{"compound": "Nb3Si2", "space_group": "#127", "method": "OFR2", "density of states within about 0.2 eV of the Fermi level [states/eV per atom]": 0.639}
{"compound": "Ru2SiW", "space_group": "#123", "method": "MVS", "density of states within about 0.2 eV of the Fermi level [states/eV per atom]": 0.525, "mean Fermi velocity [10⁵ m/s]": 5.679}
{"compound": "VW2Ge3Si3", "space_group": "I4mm", "system": "(110) surface, 4.6 Å film", "method": "DFT (r2SCAN)", "density of states within about 0.2 eV of the Fermi level [states/eV per atom]": 0.546}
{"compound": "IrRh2Co4", "space_group": "C2/m", "system": "(100) surface, 12.7 Å film", "method": "hybrid DFT (HSE06)", "density of states within about 0.2 eV of the Fermi level [states/eV per atom]": 0.403, "spin polarisation near the Fermi level [%]": -29.08, "largest spin moment on one atom [μB]": 2.335}
{"compound": "Rh3V2", "space_group": "#71", "method": "DFT (r2SCAN)", "density of states within about 0.2 eV of the Fermi level [states/eV per atom]": 0.956}
{"compound": "AgSn(101)", "space_group": "#87", "system": "thickness t = 8.9 Å", "method": "DFT (r2SCAN)", "density of states within about 0.2 eV of the Fermi level [states/eV per atom]": 0.365}
{"compound": "CMo2", "space_group": "#58", "method": "N12", "density of states within about 0.2 eV of the Fermi level [states/eV per atom]": 0.582}
{"compound": "Ge2TaTi2", "space_group": "#127", "method": "DFT-PBEsol", "density of states within about 0.2 eV of the Fermi level [states/eV per atom]": 0.448, "shear modulus (Hill average) [GPa]": 103.9, "Young's modulus (Hill average) [GPa]": 257.7, "elastic constant C11 [GPa]": 325.6, "elastic constant C12 [GPa]": 112.8, "elastic constant C13 [GPa]": 101.4}